Computed values

Task: estimate the rev-vdW-DF2 result for the reaction Ir(Me-amd)(CO)2* → Ir(Me-amd)(CO)* + CO* on Si-terminated IrSi(011) (axes b < a < c) (Me-amd: N,N'-dimethylacetamidinate).
Answer: iridium-carbon distance in the activated complex (bond being broken) 2.49 Å, magnitude of the imaginary frequency at the transition state in the rigid-slab approximation 132 cm^-1, transition-state net Bader charge of the adsorbate -0.81 e and ZPE correction to the forward barrier -0.02 eV

Q: What does ωB97M-V//ωB97X-D3(BJ) give for the gas-phase dissociative electron attachment e⁻ + HfPh(OMe)3 → Hf(OMe)3⁻ + Ph (remark: not checked against measurements)?
A: The Eth (thermochemical, 0 K) is 3.57 eV.